formula & symmetry & system & theory & remark & result \\
\hline
amorphous SiOCN with 11% H (modelled as Si40O40N18C10H14) & - & reaction Si-C + H2S → Si-SH + H-C of one molecule with one Si-C bond, at one 2.03 Å bond picked for a low transition state, with the attacked Si bonded to 1 O, 1 N and 2 C, and the leaving C to 4 Si at angles of 99°, 115° and 116° to the bond & PBE0-D3(BJ) on r²SCAN+rVV10 geometries & the same calculation in r2SCAN+rVV10 missed its lab check on reaction energies; the glass is a bond-switching model & reaction energy (from the free gas and the empty glass, negative if favourable) 0.16 eV \\
saddle point for the gas-phase TaF₃I₂ + HI → TaF₂I₃ + HF protonolysis reaction & - & singlet path & ωB97X-D3(BJ) & - & magnitude of the imaginary frequency 816 cm-1; total Hirshfeld charge on the first reactant's atoms -0.09 e \\
reconstructed clean C54-TiSi₂(001) after adsorption of 15.3 F per nm² & - & reaction F(g) → F(surface), 1.57 nm² cell & RPBE//r²SCAN+rVV10 & not checked against measurements; a rebuilt layer, which a real surface needn't reach & mean reaction energy (from zero up to this coverage) -4.76 eV \\
hydroxylated (-111) surface of monoclinic HfO₂ with 2.3 terminal and 2.3 bridging OH groups per nm² & - & S atom (bonded to O and Cl, and to O of the surface; accepting an H bond from O) of intact adsorbed SOCl2, coverage 0.76 per nm² & PBEsol ΔSCF on r²SCAN+rVV10 geometries & not checked against measurements; partly dissociated, with a bond stretched by over 18%; at best metastable, as a reacted form is lower; less sure, as electrons probably drifted into a level that the hole pulls down & core-level S 2p3/2 binding-energy shift (relative to S bonded to O and 2 Cl in gaseous SOCl2) -2.46 eV \\
wurtzite aluminium nitride & #186 & beryllium incorporated on the aluminum sublattice next to scandium incorporated on the aluminum sublattice, charge +1, spin 1, about C1 symmetry, nucleus: N with 1 Be at 1.71 Å, 2 Al at 1.94 to 1.97 Å and 1 Sc at 2.14 Å, 3.23 Å from the atom with the most spin & r²SCAN on HSE06 geometries & - & quadrupole coupling eQVzz/h of ¹⁴N 4.09 MHz; net spin on the atom (in its Voronoi cell) 0.612 electrons \\
Al₃Hf & #139 & 0.2 at.% excess Hf, D022 structure & PBEsol + transition-state theory with r²SCAN vibrations & the same calculation in r2SCAN missed its lab check on diffusion in compounds; a lower path may exist & Arrhenius activation energy at 300 °C of the net-transport (not tracer) diffusivity of Hf (along c) 3.31 eV; log10 of the net-transport (not tracer) diffusivity of Hf in cm²/s at 100 °C (along c) -47.6; log10 of the net-transport (not tracer) diffusivity of Hf in cm²/s at 300 °C (along c) -32.0; log10 of the net-transport (not tracer) diffusivity of Hf in cm²/s at 400 °C (along c) -27.7 \\
Ta₃N₅ with an amorphous structure & - & one N2 molecule & PBE0-D3(BJ) on r²SCAN+rVV10 geometries & not checked against measurements; a learned potential made the glass; for the intact gas, which may also react with the glass & solution energy at the lowest site (from the free gas, negative if bound, median over 5 cells) 1.08 eV \\
amorphous In-Ga-Zn oxide (In:Ga:Zn = 1:2:1) & - & O atom (bonded to 2 Ga and 1 Zn; to 2 Ga and 2 Zn without the defect; 3.46 Å from the defect) at an O vacancy with one H 3.3 Å away (charge -1; as H on metal; the missing O was bonded to 2 Ga and 1 Zn; the metals nearest to the vacant site are In at 1.5 Å, Ga at 1.8 Å, Zn at 2.1 Å, In at 3.2 Å and Ga at 3.3 Å) & LAK on r²SCAN geometries & such values missed their lab check; a learned potential made the glass; metals trap two of the electrons, and in HSE06 such forms are almost never as stable as charge +1 & quadrupole coupling C_Q of ¹⁷O 4.05 MHz \\
Si-Si bond cleavage in Si(SiH₃)(OH)₂-SiH₃ (a cluster model of silicon) by F⁻ in aqueous solution & - & 4 further explicit waters, etchant at 1 mol/L, associative path & B3LYP-D4/C-PCM & this method missed its lab check & Gibbs energy rise at 25 °C (between the two points that set ωB97M-V's barrier) 44.3 kJ/mol \\
distorted, bare (100) slab of cubic TaN & - & surface Ta atom (bonded to 5 N, and to Cl of the adsorbate; 0.6 Å below the adsorbate-free surface's top heavy atom) beside the adsorbed product of the step MoO2Cl2 → MoO2Cl* + Cl*, coverage 0.65 per nm² & r²SCAN+rVV10 & the thin slab distorts; the surface is metastable, as it has a lower form; the program warned about the relaxation's electronic state; the product may have lower forms & shortest bond length Ta-N 2.15 Å; longest bond length Ta-N 2.33 Å; bond length Ta-Cl (to the adsorbate) 2.37 Å \\
tantalum monophosphide & #109 & isolated 1.14 nm thick (001) slab, 8 atomic layers, unlike faces with the top one Ta-terminated, with 9 O atoms/nm² adsorbed in an ordered layer on the top face, 300 K, current along the less conductive in-plane <100> axis & r²SCAN & not checked against measurements & ballistic conductance per width 4.26 G₀/nm; ballistic conductance per cross-sectional area 0.290 ×10¹⁵ S/m²; ratio to the bulk's ballistic conductance per area 5.67; ratio to the bulk's conductivity (at the same constant relaxation time) 4.94 \\
V_O–2F cluster near the SiO₂/4H-SiC(11-20) heterointerface & - & 0.6 Å into the amorphous SiO2 from interface 1 & HSE06 & one site in one model & net spin moment (charge state 0) 0.00 μB \\
H/Si(100)-(2×1) at 1 ML coverage (one H on each dimerized Si) & - & band of the symmetric Si-Cl stretch of Cl bonded to Si (mixed with the Si-Si stretch of Si bonded to three Cl and Si; motion of the slab's own bonds; one mode per cell) at the reacting site after the step Si-H* + SiCl4 → Si-SiCl3* + HCl, 1.2 nm² cell & PBEsol & not checked against measurements; the product may have lower forms; less sure, as it couples to atoms that were held; rough, from few k-points & infrared intensity (per cell, summed over both in-plane directions) 3.0 km/mol \\
the reaction SiH3Cl* → SiH2Cl* + H* on Ru/Si-terminated CsCl-type RuSi(110) precovered with 6.2 CO per nm² & - & 0.97 nm² cell & r²SCAN+rVV10//rev-vdW-DF2 & the same calculation in rev-vdW-DF2 missed its lab check on clean surfaces' barriers; it may split as it lands & activation barrier from the adsorbed reactant 0.67 eV \\
zinc-blende GaAs & F-43m & vacancy of As next to interstitial H, net spin 1 μB at charge -1 and 0 μB at charge -2 & DD-r²SCAN & one charge is never the lowest (negative U); the same atoms are lower as another defect; one vibration describes it poorly; such values missed their lab check & effective phonon energy (charge -1, along the -1/-2 configuration coordinate) 10 meV; Huang Rhys factor (charge -2, from the geometry of charge -1) 61; effective phonon energy (charge -2, along the -1/-2 configuration coordinate) 12 meV \\
single Mo adatom on 3%-biaxially-tensile-strained monolayer WS₂ & - & - & rev-vdW-DF2 & the same calculation in r2SCAN+rVV10 missed its lab check on barriers; the adatom is metastable, as it's lower once it enters or rearranges the surface; it may sink or react before it hops; assumes that the spin changes freely along the path & hopping diffusion barrier in the easiest direction 1.496 eV \\
elementary step Ru(cyclo[CCHCHCHCHCH])(CHD)* → Ru(CHD)* + cyclo[CCHCHCHCHCH]* over Ru(0001) & - & chd: 1,3-cyclohexadiene & harmonic transition-state theory on r²SCAN+rVV10//rev-vdW-DF2 & the same calculation in rev-vdW-DF2 missed its lab check on barriers; an adsorbate's ring lies on the surface, and has nearly left its metal & log10 of the forward rate constant in s⁻¹ (200 °C) 7.9; log10 of the forward rate constant in s⁻¹ (300 °C) 8.8; log10 of the forward rate constant in s⁻¹ (400 °C) 9.5 \\
bare (110)-oriented molybdenum surface & - & surface Mo atom (bonded to 10 Mo, and to C of the adsorbate; level with the adsorbate-free surface's top heavy atom) beside intact adsorbed Ru(EtCp)2, coverage 0.89 per nm² & PBEsol ΔSCF on r²SCAN+rVV10 geometries & its lab check passed, but had no case like this; partly dissociated, with a bond stretched by over 18% & core-level Mo 3d5/2 binding energy (from the Fermi level, calibrated to one measured line) 227.69 eV; core-level Mo 3d5/2 binding-energy shift (relative to the substrate's own line) -0.20 eV \\
monoclinic ZrO2 & P21/c & Ga on Zr's site, net spin 3 μB at charge +2 and 2 μB at charge +1 & HISS & the same atoms are lower as another defect; such values missed their lab check & emission width at 0 K (electron capture at charge +2) 0.59 eV \\
scandium trialuminide & #221 & isolated 0.71 nm thick (111) slab, 3 atomic layers, 300 K, current along [1-21] & r²SCAN & not checked against measurements; very sensitive to the Fermi level & ballistic conductance per width 2.48 G₀/nm; ballistic conductance per cross-sectional area 0.272 ×10¹⁵ S/m²; ratio to the bulk's ballistic conductance per area 0.483; ratio to the bulk's conductivity (at the same constant relaxation time) 0.176 \\
amorphous InGaZnO_x (In/Ga/Zn molar ratio 3/2/1) & - & O atom (bonded to 3 In and 1 Zn; 2.58 Å from the defect) at an O vacancy (charge 0; the missing O was bonded to 1 In, 1 Ga and 2 Zn; nearest metals Ga at 1.7 Å, Zn at 2.0 Å, In at 2.4 Å, Zn at 2.5 Å and Ga at 3.2 Å) & r²SCAN & not checked against measurements; a learned potential made the glass; with the core hole its sign may differ & initial-state O 1s binding-energy shift (relative to its element's mean in the defect-free film) 0.23 eV; initial-state O 1s binding-energy shift (relative to the same atom without the defect) 0.30 eV \\
tetragonal germanium oxide & - & silicon incorporated on the germanium sublattice next to a germanium vacancy, charge -3, spin 1/2, about C1 symmetry, nucleus: O with 1 Si at 1.80 Å and 2 Ge at 1.90 to 1.96 Å, 2.32 Å from the atom with the most spin & HSE06 & - & isotropic ¹⁷O hyperfine coupling a -29.0 MHz; axial ¹⁷O hyperfine coupling b (A∥ = a + 2b) -20.9 MHz; quadrupole coupling eQVzz/h of ¹⁷O 5.98 MHz; field-gradient asymmetry η 0.05; net spin on the atom (in its Voronoi cell) 0.114 electrons; net s spin on the atom (in its PAW sphere) 0.004 electrons \\
SiH₂I₂ on the Si-terminated (112) surface of tetragonal MoSi₂ bearing 2.4 (CH₃)₃CN species per nm² & - & 1.65 nm² cell & r²SCAN+rVV10//rev-vdW-DF2 & the same calculation in rev-vdW-DF2 missed its lab check on clean surfaces & adsorption energy (negative if bound) -0.43 eV \\
hydroxylated wurtzite ZnO(0001), with 5.6 bridging OH per nm² & - & surface Zn atom (bonded to 3 O, and to N of the adsorbate; 1.1 Å below the adsorbate-free surface's top heavy atom) beside the adsorbed product of the step O-Sn(NMe2)3* + H2O → O-Sn(NMe2)2(OH)* + HNMe2 (earlier: Sn(NMe2)4 binds at O-H and loses NMe2 as HNMe2), coverage 0.92 per nm² & r²SCAN ΔSCF on r²SCAN+rVV10 geometries & its lab check passed, but had no case like this; the slab has an unscreened polarization field; the slab's own field lowers the top's lines by roughly 0.2 eV against the substrate's; the product may have lower forms & core-level Zn 2p3/2 binding-energy shift (relative to the substrate's own line) 0.27 eV; initial-state part of the Zn 2p3/2 shift (relative to the substrate's own line) 0.25 eV \\